First-principles data

CsKZrCl6 (P-31c) by HSE06 hybrid DFT -> computed band gap 5.17 eV
CdPd(CN)6 (Fm-3m) by HSE06 hybrid DFT -> computed band gap 5.81 eV
rubidium potassium oxide Rb5KO3 (P2/m) by HSE06 hybrid DFT -> computed band gap 2.79 eV
palladium silver germanide Pd5AgGe (P4/mmm) by r2SCAN meta-GGA -> computed band gap 0.00 eV
Rb2H7P3O9 (P-1) by HSE06 hybrid DFT -> computed band gap 8.12 eV
Cu2CoSiS4 (Pmn2_1) by HSE06 hybrid DFT -> computed band gap 2.26 eV
HgInAsSe (R3m) by HSE06 hybrid DFT -> computed band gap 0.20 eV
iron nickel phosphide Fe3NiP8 (P2/m) by HSE06 hybrid DFT -> computed band gap 0.00 eV